formula; system; theory; remark; result
amorphous InGaZnO4 of low density (5.24 g/cm³); "In atom (neighbours O at 2.04, 2.09, 2.10 and 2.10 Å; nearest metal Zn at 3.21 Å; 4.87 Å from the defect) at an O vacancy (charge +1; the missing O was bonded to 1 Ga and 2 Zn; nearest metals Ga at 1.9 Å, Zn at 2.3 Å, Zn at 2.3 Å, Zn at 3.1 Å and In at 3.7 Å)"; HSE06 on r2SCAN geometries; "a learned potential made the glass; this form is never the stable one in HSE06"; "atomic s spin population ρs in the PAW sphere 0.001 electrons; α minus β p-electron population in the atom's PAW sphere 0.000 electrons; atomic d spin population ρd within the PAW radius 0.000 electrons"
amorphous indium gallium zinc oxide with an atomic ratio of In:Ga:Zn = 1:2:1; "H atom (neighbours Zn at 1.78 Å (which has 4 O); nearest O at 2.42 and 2.43 Å) with the most spin in its sphere at interstitial H (charge 0; as H on metal; nearest metals Zn at 1.8 Å, Ga at 2.5 Å, Ga at 2.9 Å, Ga at 3.0 Å and Ga at 3.1 Å)"; LAK on r2SCAN geometries; "a learned potential made the glass; this form is never the stable one in HSE06"; atomic s spin population ρs in the PAW sphere 0.294 electrons